Computed values

* hexagonal lutetium nickel iodide Lu₂Ni₂I (space group P6₃/mmc, no. 194), face: (0 0 1): a learned potential, on slabs that it relaxed and DFT didn't mean surface energy of the equilibrium shape, from slabs that a learned potential relaxed and DFT didn't 0.76 J/m², share of the equilibrium shape on its main form of face, from slabs that a learned potential relaxed and DFT didn't 53 %, flatness of the equilibrium shape, from slabs that a learned potential relaxed and DFT didn't 2.53, elongation of the equilibrium shape, from slabs that a learned potential relaxed and DFT didn't 1, sphericity of the equilibrium shape, from slabs that a learned potential relaxed and DFT didn't 0.81, share of the equilibrium shape on {001}, from slabs that a learned potential relaxed and DFT didn't 53 %
* KB4CN3 (space group Pmm2), (010) surface: DFT-r2SCAN (remark: may be polar) surface energy 0.57 J/m²
* tetragonal Au₂SiO₃ (space group P4₁, no. 76): DFT-HSE06 volume 20.2 Å³ per atom
* Cs3K(SO4)Te (space group R3m): DFT-HSE06 calculated least direct gap 3.06 eV, density 3.23 g/cm³, energy above competing phases 29 meV/atom
* monoclinic Cu₆Mg₄TaAsO₁₂ (space group C2/m, no. 12): the study of doping limits (r2SCAN, against HSE06's band edges) p-type doping limit above the valence-band top -0.55 eV, n-type doping limit below the conduction-band bottom 0.91 eV
* purple gold (AuAl₂): DFT-r2SCAN density 7.68 g/cm³, energy above competing phases -183 meV/atom, cohesive energy 4.02 eV/atom, states at Fermi level 0.29 per eV per atom [expt.: density = 7.5 g/cm³ (C1)]
* tetragonal tantalum gallium silicide TaGa₂Si (space group I4/mmm, no. 139), (112) surface plane: DFT-r2SCAN work function 4.34 eV
* GeNb3N4 (space group R-3m): DFT-r2SCAN density 7.35 g/cm³, cohesive energy 6.12 eV/atom, states at Fermi level 0.375 per eV per atom
* Li2(NH3)Te (space group P3m1): vdW-DF3-opt2 volume 16.0 Å³ per atom
* rhombohedral Ni₆Mo₂Sb₂O₁₇ (space group R32, no. 155): r2SCAN+U+rVV10 density 5.52 g/cm³, energy above competing phases 60 meV/atom
* tetragonal lanthanum ruthenium aluminum boride La₂Ru₂Al₂B (space group I4/mmm, no. 139): DFT-PBEsol density 6.54 g/cm³, energy above competing phases 30 meV/atom, states at Fermi level 0.85 per eV per atom
* beta-TeO₃, Sb atom occupying a Te lattice site (Sb_Te): the study of a defect (r2SCAN, against HSE06's band edges, with one trapped carrier's self-interaction removed) defect's formation energy in mid-gap, under the growth that favours it 1.46 eV
* CoPd2Pt2 (space group R-3m): DFT-r2SCAN energy of formation -0.08 eV per atom
* monoclinic Sr₄ON (space group P2/m, no. 10), (111) surface plane: PET-MAD adsorption energy of whole NH3 by a learned potential, which relaxed the structures -0.65 eV
* tetragonal ZrSiSe (space group I4/mmm, no. 139): r2SCAN+rVV10 net moment 0.00 μB per atom
* TiTaN2 (space group P4/mmm): DFT-r2SCAN energy of formation -1.50 eV per atom
* Nb31WGe15B (space group Cm): DFT-r2SCAN bulk modulus 191 GPa
* triclinic Cs₃K(TeO₃)₂ (space group P-1, no. 2): r2SCAN+rVV10 density 4.70 g/cm³, energy above competing phases 13 meV/atom, cohesive energy 3.77 eV/atom
* tetragonal Hf₃Si₃As₂Te (space group P4/nmm, no. 129): DFT-r2SCAN volume 19.4 Å³ per atom
* LaNiC2 (space group Amm2): optB86b-vdW net moment 0.00 μB per atom
* hexagonal barium iridium oxide BaIrO₃ (space group P6₃cm, no. 185): DFT-r2SCAN density 8.42 g/cm³, energy above competing phases -4 meV/atom, cohesive energy 5.36 eV/atom, states at Fermi level 0.44 per eV per atom [expt.: BaIrO3 (5H, C2/m): density = 9.08 g/cm³ (crystallographic density)]
* monoclinic rubidium lithium scandium oxide RbLi₂Sc₃O₆ (space group P2/m, no. 10), (20-1) surface plane: band alignment in G0W0 (on r2SCAN's bands) (remark: a learned potential puts a cut that couldn't be used 0.32 J/m² lower) ionisation energy by G0W0 at the most stable face 6.05 eV, electron affinity by G0W0 -0.02 eV
* hexagonal Zr₅Sb₃N (space group P6₃/mcm, no. 193): DFT-r2SCAN density 7.82 g/cm³, energy above competing phases 30 meV/atom, cohesive energy 5.58 eV/atom, states at Fermi level 0.64 per eV per atom
* tetragonal intermetallic HfZr₂Pd₂ (space group P4/nmm, no. 129): DFT-r2SCAN net moment 0.00 μB per atom
* monoclinic silver gold scandium oxide AgAu₂Sc₃O₆ (space group C2/m, no. 12): the study of doping limits (r2SCAN, against HSE06's band edges) p-type doping limit above the valence-band top -0.86 eV, n-type doping limit below the conduction-band bottom 1.79 eV
* Mg3Ga10As12 (space group P3m1): DFT-r2SCAN energy above competing phases 43 meV/atom
* monoclinic Ge₂MoO₆ (space group P2₁/c, no. 14): r2SCAN+U density 6.27 g/cm³, energy above competing phases 41 meV/atom
* tetragonal Li₃₁MnO₈SCl₁₅ (space group P4mm, no. 99): DFT-r2SCAN energy of formation -1.98 eV per atom
* monoclinic Na₃Ni₂SbO₆ (space group C2/m, no. 12): r2SCAN+U bulk modulus 119 GPa
* trigonal zirconium cobalt arsenide Zr₁₆Co₄As₁₇ (space group P-3m1, no. 164): DFT-r2SCAN (remark: the magnetic order is undecided) largest atomic moment 0.67 μB, magnetisation 0.00 T, size of the spin polarisation at Fermi level 0.00 %, lead of parallel spins over the best other order -1 meV per magnetic atom
* tetragonal beryllium tungsten nitride Be₃WN₄ (space group I-42m, no. 121): DFT-HSE06 calculated band gap 4.44 eV
* monoclinic tungsten silicide WSi₂ (space group C2/m, no. 12): DFT-r2SCAN energy of formation -0.20 eV per atom [expt.: WSi2 (I4/mmm): formation enthalpy = -94.1 kJ/mol (298 K)]